Task: estimate the r2SCAN result for tetragonal ZnCdMg₃₀O₃₂ [P4/mmm] (T = 300 K).
Answer: median phonon MFP for thermal transport 330 nm, κ-weighted median phonon speed 5.9 km s⁻¹ and median lifetime of heat-carrying phonons 57 ps

Task: estimate the r²SCAN+U result for cubic Pt₂Fe₂O₇ [Fd3̄m] (T = 600 K).
Answer: κ_ph 3.3 W/m-K, isotope-pure lattice thermal conductivity (LTC) 3.3 W/m-K, phonon thermal conductivity κ_ph in grains of size 100 nm 2.5 W/m-K, lattice thermal diffusivity 0.90 mm²/s, C_V/V 3.64 MJ/(m³ K) and anharmonic phonon line width in % of frequency (heat-capacity-weighted average) 7.9

Q: What does r²SCAN+U give for rhombohedral SnFe₂MgO₆ [R3]?
A: The spontaneous polarisation is 98.9 μC cm⁻², the barrier height for polarisation switching, upper bound is 177 meV atom⁻¹, the upper bound on the polar well depth is 53.0 meV atom⁻¹, the upper limit of the intrinsic coercive field is 98.9 MV/cm and the E_nonpolar − E_polar is 53.0 meV atom⁻¹.

Q: What does HSE06+SOC give for holes in CsAl(NH2)4 [P4/n] (remark: The holes are so heavy that they may hop rather than move in bands, which the calculation assumes)?
A: The Seebeck coefficient S at T = 900 K and doping concentration 1e+18 cm⁻³ is 820 μV/K, the Seebeck coefficient S at T = 900 K and doping concentration 1e+19 cm⁻³ is 622 μV/K, the Seebeck coefficient S at T = 900 K and doping concentration 1e+20 cm⁻³ is 423 μV/K and the Seebeck coefficient S at T = 900 K and doping concentration 1e+21 cm⁻³ is 220 μV/K.

Q: What does r2SCAN give for rhombohedral La₂SF₄ [R3̄m]?
A: The minimum lanthanum–fluorine bond distance d_min is 2.41 Å and the minimum lanthanum–sulfur bond distance d_min is 3.12 Å.

Q: What does r²SCAN+SOC give for valence-band holes in monoclinic HgNd₂O₄ [C2/m]?
A: The Seebeck coefficient S at T = 600 K and doping concentration 1e+18 cm⁻³ is 798 μV/K, the Seebeck coefficient S at T = 600 K and doping concentration 1e+19 cm⁻³ is 599 μV/K, the Seebeck coefficient S at T = 600 K and doping concentration 1e+20 cm⁻³ is 401 μV/K and the Seebeck coefficient S at T = 600 K and doping concentration 1e+21 cm⁻³ is 200 μV/K.

Task: estimate the HSE06+SOC result for valence-band holes in triclinic MoSr₂O₅ [P1] (remark: The holes are so heavy that they may hop rather than move in bands, which the calculation assumes).
Answer: maximum S²σ/τ at 300 K 7.7 ×10¹⁰ W/(m K² s), maximum S²σ/τ at 600 K 7.2 ×10¹⁰ W/(m K² s) and maximum S²σ/τ at 900 K 6.6 ×10¹⁰ W/(m K² s)

Task: estimate the r²SCAN+SOC result for Ga4SnSb2Se [I-42m] (remark: The undoped crystal's own electrons and holes change the coefficient by 10 μV/K or more up to 10¹⁹ per cm³ at 600 K and up to 10¹⁹ at 900 K, and the second set's often at heavier doping and lower temperature too. Those values, of which some even have their sign reversed, hang on the gap, and on giving electrons and holes the same relaxation time. r2SCAN usually makes a gap too narrow. HSE06 gives these bands a gap of 0.59 eV).
Answer: intrinsic S at 300 K -334 μV/K, intrinsic S at 600 K -198 μV/K and intrinsic S at 900 K -150 μV/K

Q: What does r²SCAN+SOC give for electron carriers in orthorhombic AlInS₃ [Cmc2₁]?
A: The maximum S²σ/τ at 300 K is 8.4 ×10¹⁰ W/(m K² s), the maximum S²σ/τ at 600 K is 25 ×10¹⁰ W/(m K² s) and the maximum S²σ/τ at 900 K is 39 ×10¹⁰ W/(m K² s).

Q: What does PBEsol+SOC give for HfZr5 [P6/mmm]?
A: The superconducting critical temperature T_c at μ* = 0.10 is 1.4 K and the superconducting critical temperature T_c at μ* = 0.16 is 0.36 K.

Task: estimate the r²SCAN+SOC result for orthorhombic DyAsS [Pnma] (remark: The undoped crystal's own electrons and holes change the coefficient by 10 μV/K or more up to 10¹⁹ per cm³ at 300 K, up to 10¹⁹ at 600 K and up to 10²⁰ at 900 K, and the second set's often at heavier doping and lower temperature too. Those values, of which some even have their sign reversed, hang on the gap, and on giving electrons and holes the same relaxation time. r2SCAN usually makes a gap too narrow. In the DFT code and without spin-orbit coupling, HSE06 gives these bands a gap of 0.03 eV).
Answer: intrinsic S at 300 K -92 μV/K, intrinsic S at 600 K -75 μV/K and intrinsic S at 900 K -72 μV/K

Task: estimate the r²SCAN and r²SCAN+rVV10 result for hexagonal MoW₂Se₆ [P6̄m2] (remark: signs depend on the cell's orientation).
Answer: Pockels tensor component r22 0.27 pm/V

Q: What does r2SCAN give for cubic Co₅AgS₈ [F4̄3m] (T = 300 K)?
A: The phonon frequency below which 50% of the heat is carried for a grain size of 100 nm is 74 1/cm and the phonon frequency below which 90% of the heat is carried for a grain size of 100 nm is 213 1/cm.

Q: What does r2SCAN give for monoclinic PtAgTeO₆ [C2/c] (T = 300 K)?
A: The κ_ph is 9.4 W/m-K, the isotope-pure lattice thermal conductivity (LTC) is 9.5 W/m-K, the phonon thermal conductivity κ_ph in grains of size 100 nm is 6.1 W/m-K, the lattice thermal diffusivity is 3.8 mm²/s, the C_V/V is 2.47 MJ/(m³ K) and the anharmonic phonon line width in % of frequency (heat-capacity-weighted average) is 0.94.

Task: estimate the r2SCAN result for CaO2 [C2/c].
Answer: conduction-band Fröhlich electron–phonon coupling constant 4.45, electron polaron stabilization energy 271 meV and average LO phonon energy 56 meV

Q: What does HSE06+SOC give for electron carriers in triclinic Ga₂ZnSeS₃ [P1]?
A: The Seebeck coefficient S at T = 600 K and doping concentration 1e+18 cm⁻³ is -395 μV/K, the Seebeck coefficient S at T = 600 K and doping concentration 1e+19 cm⁻³ is -206 μV/K and the Seebeck coefficient S at T = 600 K and doping concentration 1e+20 cm⁻³ is -72 μV/K.

Q: What does r²SCAN+SOC give for cubic PbCa₃ [Pm3̄m] (remark: The undoped crystal's own electrons and holes change the coefficient by 10 μV/K or more up to 10²⁰ per cm³ at 300 K, up to 10²¹ at 600 K and up to 10²¹ at 900 K, and the second set's often at heavier doping and lower temperature too. Those values, of which some even have their sign reversed, hang on the overlap, and on giving electrons and holes the same relaxation time. r2SCAN can close a real gap. HSE06 gives these bands no gap)?
A: The undoped Seebeck coefficient at 300 K in the density-of-states scattering model is -37 μV/K, the undoped Seebeck coefficient at 600 K in the density-of-states scattering model is -64 μV/K and the undoped Seebeck coefficient at 900 K in the density-of-states scattering model is -71 μV/K.

Task: estimate the r²SCAN+SOC result for valence-band holes in orthorhombic MgSO₄ [Pnma].
Answer: Seebeck coefficient S at T = 900 K and doping concentration 1e+18 cm⁻³ 804 μV/K, Seebeck coefficient S at T = 900 K and doping concentration 1e+19 cm⁻³ 606 μV/K, Seebeck coefficient S at T = 900 K and doping concentration 1e+20 cm⁻³ 408 μV/K and Seebeck coefficient S at T = 900 K and doping concentration 1e+21 cm⁻³ 210 μV/K

Q: What does r2SCAN give for monoclinic YSrF₅ [C2/c] (remark: has imaginary modes)?
A: The largest imaginary phonon frequency is -18 1/cm, the phonon cutoff frequency is 512 1/cm and the highest LO phonon frequency at Γ is 512 1/cm.

Q: What does r2SCAN give for orthorhombic In₄PdLa [Cmcm]?
A: The a-axis plasma energy is 4.8 eV, the plasma energy ħω_p in the b direction is 3.4 eV and the plasma frequency ω_p along c is 4.1 eV.

Task: estimate the HSE06+SOC result for valence-band holes in monoclinic InCaF₅ [C2/c].
Answer: Seebeck coefficient S at T = 900 K and doping concentration 1e+18 cm⁻³ 857 μV/K, Seebeck coefficient S at T = 900 K and doping concentration 1e+19 cm⁻³ 659 μV/K, Seebeck coefficient S at T = 900 K and doping concentration 1e+20 cm⁻³ 461 μV/K and Seebeck coefficient S at T = 900 K and doping concentration 1e+21 cm⁻³ 265 μV/K

Task: estimate the r2SCAN result for elpasolite YNaCs₂F₆.
Answer: formation enthalpy -3.6 eV/atom

Q: What does r²SCAN+U and HSE06 give for trigonal MnSrTeO₆ [P312] (remark: signs depend on the cell's orientation)?
A: The piezoelectric polarisation per unit strain, e14 is -0.05 C/m² and the piezoelectric polarisation per unit strain, e22 is -0.29 C/m².

Task: estimate the r2SCAN result for hexagonal ZnO [P6₃mc].
Answer: longitudinal e_max 1.08 C/m², longitudinal piezoelectric d constant maximised over direction 8.6 pC/N, max. shear d coefficient 13.9 pC/N, abs(d_h) 0.0 pC/N, largest longitudinal piezoelectric voltage constant 88.4 mV m/N and highest thickness coupling coefficient k_t² 5.7 %